Calculated properties

## In-Ga-Zn oxide (amorphous, 3:1:2 metal atomic ratio), In atom (bonded to 5 O and 1 H; to 6 O without the defect; 1.87 Å from the defect) at an O vacancy with one H 4.0 Å away (charge -1; as H on metal; the missing O was bonded to 2 In and 2 Zn; the metals nearest to the vacant site are In at 1.3 Å, In at 1.7 Å, In at 2.8 Å, Zn at 3.8 Å and Ga at 3.8 Å)
HSE06 on r2SCAN geometries results
remark: such values missed their lab check, which had only other elements; a learned potential made the glass; metals trap two of the electrons, and in HSE06 such forms are almost never as stable as charge +1
¹¹⁵In NMR quadrupolar coupling parameter C_Q: 121 MHz

## BPSG oxide with atomic ratios B/Si = 3/14 and P/Si = 2/14 (simulation cell Si$_{28}$B$_{6}$P$_{4}$O$_{75}$), reaction P=O + HCl → P(Cl)-OH of one molecule with one P=O bond, d(P=O) = 1.45 Å, bond selected for a low-lying TS and product, attacked P 4-fold coordinated by O, double-bonded O 1-fold coordinated by P
r2SCAN on r2SCAN+rVV10 geometries results
remark: barely checked against measurements; the glass is a bond-switching model; probably about 0.2 eV too low, to judge by coupled cluster on molecules
saddle-point energy (isolated molecule + pristine glass taken as zero): 0.84 eV
energy barrier relative to the most stable pre-reaction complex at the bond: 1.17 eV